- LaNpBr6 in P-6: r²SCAN+U saturation magnetisation μ_0M_s 0.19 T